{"compound": "MgCdZnS3", "space_group": "Cm", "system": "neutral Cd vacancy, 36-atom cell", "method": "DFT (r2SCAN)", "average outward breathing displacement of the defect's nearest neighbours [Å]": -0.020, "largest displacement magnitude among host-lattice atoms [Å]": 0.108}